Calculated properties

| Formula | Symmetry | System | Theory | Density of states within about 0.2 eV of the Fermi energy [states/eV per atom] |
|---|---|---|---|---|
| TiNbCN | I4_1md | (110) face, 7.7 Å thick layer | HSE06 hybrid DFT | 0.237 |